When BeP₂O₆ (C222₁) is calculated with r2SCAN meta-GGA, the nearest neighbours (P–O) is 1.47 Å and the nearest neighbours (Be–O) is 1.59 Å.
When EuSnF7 (P21) is calculated with r2SCAN meta-GGA, the nearest neighbours (Sn–F) is 1.96 Å and the nearest neighbours (Eu–F) is 2.21 Å.